Computed values

orthorhombic V₃Rh₅ (Amm2) by r²SCAN+SOC -> formation energy -0.39 eV per atom
monoclinic magnesium metasilicate (MgSiO₃) (P2₁/m) by PBEsol (remark: doubtful: it includes the strain energy of another functional's geometry) -> formation energy -2.72 eV per atom [observed: MgSiO3 (enstatite, Pbca): formation enthalpy = -1548.9 kJ/mol (298 K)]
cubic ordered Zn₀.₂₅Cd₀.₇₅O (P-43m) by r²SCAN -> formation energy -1.28 eV per atom
tetragonal HfAgZn (P4/nmm) by PET-MAD-S 1.6 (machine-learned potential) -> formation energy -0.10 eV per atom
trigonal TiVRuC (P-3m1) by PBEsol -> formation energy -0.51 eV per atom
tetragonal YMgPd₆ (P4/mmm) by LDA -> formation energy -0.67 eV per atom
orthorhombic PtAsTe (Pmn2₁) by PBEsol -> formation energy -0.34 eV per atom
orthorhombic ordered Mg₀.₅Zn₀.₅O (Pmmn) by optB88-vdW -> formation energy -2.50 eV per atom
monoclinic Ta₄Al₃GaB₄ (Cm) by SCAN (remark: doubtful: it includes the strain energy of another functional's geometry) -> formation energy -0.47 eV per atom
trigonal Mg₂CdZnO₄ (P3m1) by r²SCAN -> formation energy -2.10 eV per atom
tetragonal PtPd₂Al (P4/mmm) by r²SCAN-L -> formation energy -0.60 eV per atom
LiCd2InSe2S2 (Fmm2) by rMS-RPBEl -> formation energy -0.72 eV per atom